| Formula | Symmetry | System | Method | Remark | Result |
|---|---|---|---|---|---|
| vapor-phase elimination of atomic H from GeHBr3 to give GeBr3 | - | - | B2GP-PLYP-D3(BJ)//ωB97X-D3(BJ) | not checked against measurements | bond strength (BDE, 0 K) 3.08 eV |
| amorphous Al2O3 surface with an F coverage of 7.2 nm⁻² | - | ligand transfer F* + Sn(acac)2 → acac* + SnF(acac), which hands acac to a top Al atom (originally bonded to 2 O and 2 F), A = 1.11 nm² per surface cell | HSE06-D3(BJ)//r2SCAN+rVV10 | not checked against measurements; one patch of a glass that a learned potential made; the surface is metastable, as it has a lower form | initial-state adsorption energy E_ads (negative values indicate binding) -2.23 eV; E_rxn, isolated reactants to isolated products -0.85 eV; energy of the adsorbed product state with respect to the separated reactants -2.29 eV; desorption energy (E_des) of the gas-phase product 1.44 eV; ΔEr between separated reactants and separated products, surface in its lowest-lying structure found -0.99 eV |
| missing oxygen atom in the amorphous InGaZnO4 network | - | 168-atom supercell, sample 8 | HISS + transition-state theory with r2SCAN prefactors | a learned potential made the glass; not checked against measurements; corrected for the glass's own relaxation; a lower path may be missing | log₁₀ Dq (cm² s⁻¹), q = +2, at 100 °C -24.6; log₁₀ Dq (cm² s⁻¹), q = +2, at 200 °C -19.5; log₁₀ Dq (cm² s⁻¹), q = +2, at 300 °C -16.3; log₁₀ Dq (cm² s⁻¹), q = +2, at 400 °C -14.0 |
| wurtzite AlN:Be (12.5% of cation sites) with compensating N vacancies (4.17% of N sites) | - | zero stress, one Al42Be6N46 special quasirandom structure (SQS), single-domain | LDA | not checked against measurements | elastic constant C11 358 GPa; elastic constant C12 135 GPa; elastic constant C13 108 GPa; elastic constant C33 332 GPa; elastic constant C44 104 GPa |
| H2/Mo(110) adsorption system | - | - | optB88-vdW//rev-vdW-DF2 | the same calculation in rev-vdW-DF2 missed its lab check on binding energies | Gibbs free energy change on adsorption (harmonic) at 200 °C and 10 Pa 0.59 eV; Gibbs free energy change on adsorption (harmonic) at 300 °C and 10 Pa 0.78 eV; Gibbs free energy change on adsorption (harmonic) at 400 °C and 10 Pa 0.97 eV |
| germanium (100)-(2×1) with a single chlorine on each dimer atom | - | etch step (*Ge)GeCl3 + *Ge-Cl → *Ge-*Ge + GeCl4(g), where the two that stay were already bonded before the step (GeCl4 leaving, with a neighbour's Cl; once the site has reacted with 2 HCl), A = 1.28 nm² per surface cell | HSE06-D3(BJ)//r2SCAN+rVV10 | r2SCAN+rVV10 missed its lab check on barriers; includes the strain of a crowded layer | activation energy 1.44 eV; reverse reaction barrier with the products still adsorbed 0.57 eV |
| the aqueous equilibrium [RuF(OH)3(H2O)2] + HF ⇌ [RuF2(OH)2(H2O)2] + H2O | - | - | ωB97M-V/SMD//B3LYP-D4 with 12 explicit outer waters | not checked against measurements, and ωB97M-V/SMD's mean absolute error on binding constants is 1.8 log units | logarithmic equilibrium constant log K at 25 °C 1.0; standard free energy of reaction (ΔG°_r, 25 °C) -5.5 kJ/mol |
| gaseous ZrF3⁺ | - | singlet, cation of: zirconium trifluoride | ωB97X-D3(BJ) | - | Hirshfeld partial charge on zirconium 1.52 e; q_Hirshfeld per F atom -0.17 e |
| bare TiN(100) | - | (1-ethyl-1,4-cyclohexadiene)(ethylbenzene)ruthenium adsorbed on a full inhibitor layer of trimethoxy(propyl)silane (bound by Si(nPr)(OMe)3 → SiC5H13O2* + CH3O*; 1.7 per nm²), 1.78 nm² cell | transition-state theory on r2SCAN+rVV10 | not checked against measurements; its electronic state is in doubt; with estimated vibrations | log10 of the molecular desorption rate constant in s⁻¹ at 150 °C 12.2 |
| B19 RhMo | - | r2SCAN-relaxed structure, b < a < c | HSE06 + Boltzmann transport with a constant mean free path | the same calculation in r2SCAN missed its lab check; the lattice has imaginary phonons at 295 K in one or more functionals | ordinary Hall coefficient R0 at 295 K in a weak field parallel to a (negative for electron-like carriers) 1.76 ×10⁻¹⁰ m³/C; 295 K ordinary Hall coeff. (low field, B along b, − for electrons, + for holes) 1.72 ×10⁻¹⁰ m³/C; low-field ordinary Hall coefficient RH at 295 K for B ∥ c 0.609 ×10⁻¹⁰ m³/C; direction-averaged ordinary low-field Hall coefficient RH at 295 K (negative for electrons) 1.36 ×10⁻¹⁰ m³/C |
| non-crystalline SiO2 with 4.1 surface OH per nm² | - | reaction O-H* + SiMe2(NMe2)2 → O-SiMe(NMe2)2* + CH4 (first ligand exchange), lateral cell area of 1.45 nm² | ωB97M-V//r2SCAN+rVV10 | not checked against measurements; one patch of a glass that a learned potential made | binding energy before reaction (negative if bound) -1.14 eV; energy of reaction between isolated reactants and isolated products -2.21 eV |
| gas-phase dissociative electron attachment e⁻ + MoCl3(OiPr) → MoCl2(OiPr) + Cl⁻ | - | - | r2SCAN-D4//ωB97X-D3(BJ) | not checked against measurements | minimum energy thermochemically required for the reaction at 0 K 0.06 eV |
| amorphous In-Ga-Zn-O (In:Ga:Zn = 2:1:1) | - | metal with a share of the trapped electrons at interstitial H (charge -1; with two electrons trapped on metals) | LAK on r2SCAN geometries | such values missed their lab check, which had only other elements; a learned potential made the glass; most sites may ionize in a larger cell; some sites aren't minima in HSE06; most sites include a lasting rearrangement of the glass; most sites are probably less stable than at charge +1 | mean magnitude of the ¹¹⁵In quadrupolar coupling constant C_Q over 36 sites where that atom is In 280 MHz; smallest absolute ¹¹⁵In quadrupole coupling constant C_Q among 36 sites where the atom is In 130 MHz; ¹¹⁵In nuclear quadrupole coupling constant C_Q (absolute value, maximum over 36 indium sites) 519 MHz; 1σ scatter of absolute ¹¹⁵In C_Q values over 36 sites occupied by In 94 MHz; ¹¹⁵In C_Q magnitude (mean of the 9 sites with 3 O neighbors) 332 MHz; ¹¹⁵In C_Q magnitude (mean of the 20 sites with 4 O neighbors) 268 MHz |
| an O vacancy with added H near the interface of amorphous HfO2 on amorphous SiO2 | - | 1.2 Å into the amorphous HfO2 from interface 1 | r²SCAN | one site in one model; the glass itself may hold the carrier; includes a wider rearrangement of the stack; its rebonding leaves an atom further out short of a bond; its depth differs with its charge; the same calculation in HSE06 missed its lab check | (+1/-1) charge transition level above the a-HfO2 VBM 3.77 eV |
| amorphous oxide of Ga and Zn in the atomic ratio 2:1 | - | Ga atom (neighbours O at 1.86, 1.89, 1.91, 1.91 and 2.29 Å; nearest metal Ga at 2.83 Å; 4.52 Å from the defect) at an O vacancy (charge +1; the missing O was bonded to 2 Ga and 1 Zn; nearest metals Zn at 1.9 Å, Ga at 1.9 Å, Ga at 2.5 Å, Ga at 3.1 Å and Ga at 3.2 Å) | LAK on r2SCAN geometries | a learned potential made the glass; this form is never the stable one in HSE06 | spin-up minus spin-down s-electron count in the atomic PAW sphere 0.002 electrons; p spin population ρp inside the atom's PAW sphere 0.002 electrons; local d spin magnetization in the PAW sphere 0.001 electrons |
| monolayer MoS2, after adsorbing 2.9 Cl per nm² | - | 1.40 nm² cell | r2SCAN+rVV10 | a rebuilt layer, which a real surface needn't reach; from a provisional projection; this coverage is unstable against its neighbours, or a lower structure was missed | average ICOHP of the intact Mo–S back bonds before surface modification (lifted surface Mo bonded to 3 added Cl) -3.46 eV; average ICOHP of the intact Mo–S back bonds after modification for a lifted surface Mo atom bonded to 3 added Cl -3.92 eV |
| Si4O5N2 on Si(001) | - | Si dangling bond (backed by two N and one O) with B in place of the Si (charge 0; 1.6 Å into the amorphous Si4O5N2 from the interface; nearest its centre are B at 0.0 Å, O at 1.4 Å and N at 1.5 Å) in a stack | PBEsol on HSE06 geometries | atoms' shifts narrowly missed their lab check; one small model of the interface | defect-induced initial-state O 1s CLS of a single atom at 1.4 Å from the centre of the defect 0.37 eV; initial-state contribution to the defect-induced N 1s binding-energy shift ΔEB of an individual atom 1.5 Å from the defect center (algebraically lower of 2 distinct shifts at that distance) -0.05 eV; initial-state ΔBE(N 1s) due to the defect (single atom, higher ΔBE of 2 site types 1.5 Å from defect center) 0.08 eV; initial-state contribution to the defect-induced Si 2p binding-energy shift ΔEB of an individual atom 2.6 Å from the defect center (algebraically lower of 2 distinct shifts at that distance) -0.02 eV; initial-state ΔBE(Si 2p) due to the defect (single atom, higher ΔBE of 2 site types 2.6 Å from defect center) 0.05 eV; defect-induced initial-state N 1s CLS of a single atom at 2.7 Å from the centre of the defect 0.01 eV |
| the aqueous cleavage of the Si-N bond of Si(OH)3-NHBH2 (a cluster model of SiBN) by water | - | 3 further explicit waters, in pure water, associative path | r2SCAN-D4/SMD//B3LYP-D4 | this method missed its lab check | free energy of the pre-reaction complex with respect to the isolated reactants at 25 °C 7.7 kJ/mol; ΔG(separated reactants → intermediate adduct) at 25 °C 80.0 kJ/mol; Gibbs free energy of TS2 (Si–N bond cleavage with H transfer) relative to the separated reactants at 25 °C 95.2 kJ/mol; product-complex free energy at 25 °C, referenced to the free reactants -35.3 kJ/mol |
| wurtzite BeO | P63mc | interstitial Co | HSE06 | the guest may have taken a host atom's site | nearest-neighbour Co–O distance, charge state +2 1.81 Å |
| gas-phase reaction GeMe2(NMe2)2 → GeMe(NMe2)2 + Me | - | - | a collision-limit estimate on CCSD(T)//PBE0-D3(BJ) | not checked against measurements | upper limit of log10 k∞ (k∞ in s⁻¹) at 200 °C -17.2; upper limit of log10 k∞ (k∞ in s⁻¹) at 300 °C -10.9; upper limit of log10 k∞ (k∞ in s⁻¹) at 400 °C -6.5 |
| antipolar Pbca-HfO2 with 3.12% of the host cations replaced by magnesium and 1.56% of the oxygen sites left vacant to compensate | - | polar-phase (001) in-plane lattice, ε∥ = -3%, this phase in its lowest-energy epitaxial orientation, single quasirandom Hf31MgO63 supercell | HSE06 on r2SCAN+rVV10 geometries | not checked against measurements | highest occupied energy level vs. that of the ferroelectric Pca2_1 film, aligned on the anions -0.18 eV; conduction-band-minimum shift from the polar Pca21 film's value, anion-aligned -0.06 eV |
| cadmium-doped GaAs (F-43m) with a dopant concentration of 6.9×10²⁰ atoms/cm³ (3.12% of the gallium replaced) | - | periodically doped with neutral impurities, r2SCAN cell parameters from before doping, excluding SOC | HSE06 on r2SCAN geometries | not checked against measurements | number of mobile holes per impurity atom 1; calculated host bandgap before doping 1.304 eV |
| rutile TiO2/SnO2 (001) superlattice | - | 1 and 1 cation planes in turn, stress-free, space group Cmm2, the ideal rutile cell's axes a ≤ b | PBEsol on r2SCAN+rVV10 geometries | not checked against measurements | average a-axis dynamical effective charge of oxygen -2.50 e; average Born dynamical charge of O along b -2.50 e; site-averaged BEC of O along c -2.86 e |
| Ru(0001) (clean surface) | - | surface Ru atom (bonded to H and 9 Ru; level with the adsorbate-free surface's top heavy atom; one of 6 alike) beside the adsorbed product of the step SiH3* → SiH2* + H* (earlier: SiH4 dissociates at its bond to H), surface coverage 0.99 nm⁻² | r2SCAN+rVV10 | the product may have lower forms | length of the Ru–H bond 1.95 Å; minimum Ru–Ru bond length 2.58 Å; upper end of the Ru–Ru bond-length range 2.72 Å |
| coherent epitaxial Zn film on Mo(100) | - | 2 ML film | r2SCAN+rVV10 | the slab's magnetism may be an artefact | electronic work function (EWF) 4.54 eV; closest film–substrate contact to Mo, first film layer 2.75 Å; net Bader charge per atom of the first layer -0.12 e; unsigned Hirshfeld spin moment per atom in the outermost layer 0.00 μ_B |
| cubic Y2O3 | - | diffusion of the Ti_Y-Vac_Y complex, path: the lowest for long-range travel, charge -2 | r²SCAN | a rival form or path lies close; not checked against measurements | lowest eigenvalue of the saddle-point elastic dipole tensor relative to the orientation-averaged ground state (positive for lattice expansion) -5.6 eV; middle eigenvalue of ΔP = P_saddle − ⟨P_ground state⟩, with ⟨ ⟩ the average over orientations (positive for lattice expansion) 3.6 eV; largest principal value of the saddle-point elastic dipole tensor relative to the orientationally averaged ground-state dipole tensor (positive for lattice expansion) 16.0 eV |
| process SF(g) + e⁻ → S(g) + F⁺(g) + 2e⁻ | - | - | CCSD(T)//ωB97X-D3(BJ) | not checked against measurements | minimum energy thermochemically required for the reaction at 0 K 20.87 eV |
| gas-phase dissociative electron attachment e⁻ + SnMe2(OH)2 → SnMe2(OH)⁻ + OH | - | - | PBE0-D3(BJ)//ωB97X-D3(BJ) | not checked against measurements | minimum energy thermochemically required for the reaction at 0 K 2.14 eV |
| N vacancy near the interface of SiO2 on polar GaN surfaces | - | 5.9 Å deep in GaN from interface 2, the N-polar (000-1) face of GaN in contact with SiO2, 4-fold Ga coordinated | r²SCAN | one site in one model; not converged with the cell's size; an unsure charge correction; the same calculation in HSE06 missed its lab check | effective correlation energy U_eff at charge state +2 -0.10 eV |
| bare W(110) | - | C atom (bonded to 3 C) of intact adsorbed Ru(EtCp)2, coverage 0.88 per nm² | r2SCAN on r2SCAN+rVV10 geometries | partly dissociated, with a bond stretched by over 18% | net Bader charge of the carbon atom in the ground state -0.08 e; Bader charge of C with the core hole (hole charge included) -1.20 e; Bader electrons gained by the adsorbate upon core-hole creation (overestimates the charge transfer) 0.93 |
| GaN | - | (Mg_Ga + Vac_N) complex, charge +1, spin 1/2, about Cs symmetry, nucleus: Ga with 4 N at 1.93 to 1.98 Å, 3.06 Å from the atom with the most spin, mean of 2 alike, the lower in isotropic coupling's size of 2 such | r2SCAN on HSE06 geometries | this charge is never the stable one | ⁶⁹Ga quadrupole coupling constant 10.7 MHz; integrated spin magnetization in the atom's Voronoi volume 0.004 electrons |
| free-standing (101)-oriented anatase TiO2 film (I41/amd, 4 cation layers thick) | - | 2×1 slab model with a 39 Å² cross section, 4 H2O added to each of its two faces | LDA on r2SCAN+rVV10 geometries | not checked against measurements; these methods wrongly put other TiO2 phases below rutile | total energy referenced to the bulk P42/mnm rutile phase and isolated H2O molecules (T = 0 K) -400.3 meV per cation; relative energy of the corresponding bulk phase (bulk rutile, P42/mnm, taken as zero) -35.8 meV per cation |